Crystal; Symmetry; System; Method; Remark; Result
amorphous oxide of Ga and Zn in the atomic ratio 5:1; -; Ga atom (bonded to 5 O at 1.85 to 1.99 Å) (the higher in coupling of 2 such), pristine structure from quench run 6; HSE06 on r2SCAN geometries; "such values missed their lab check; a learned potential made the glass"; quadrupole coupling C_Q of ⁷¹Ga 9.1 MHz
cubic La2O3; Ia-3; interstitial F; DD-RSH-CAM; -; distance from the F atom to its nearest neighbour, La (charge -1) 2.47 Å